r²SCAN+rVV10 gives the (011) Sn2P2S6 surface in #14 a surface energy of 0.23 J/m². r2SCAN meta-GGA predicts that the (102) surface of AgGaTeSe in I212121 has a surface energy of 0.32 J/m². r2SCAN meta-GGA predicts that the (11-20) Hf6PtAl2 surface in #189 has a surface energy of 2.12 J/m². r2SCAN meta-GGA gives the (30-1) Mn3Pd7 surface in #12 a surface energy of 1.71 J/m².